Simulation summary

Calculations on Nb3Mn [P4/nmm] with PET-OMat-S (machine-learned potential) (remark: not the ground state) yield a VRH shear modulus G of 10.59 GPa, a Hill Young's modulus E_H of 31.12 GPa, an elastic modulus C11 of 209.2 GPa, an elastic modulus C12 of 135.0 GPa, an elastic modulus C13 of 143.9 GPa and an elastic modulus C33 of 256.0 GPa.

With SevenNet-l3i5+D3(BJ) (machine-learned potential), we obtain for tetragonal N₂OZr₂ [I4/mmm] a VRH shear modulus G of 29.36 GPa, a Hill Young's modulus E_H of 82.54 GPa, a maximum zone-centre vibrational frequency of the computational cell of 789.7 cm⁻¹, a Poisson's ratio (Hill) of 0.406, a longitudinal sound velocity v_l (polycrystalline) of 6.663 km/s and a shear sound speed (polycrystalline) of 2.655 km/s.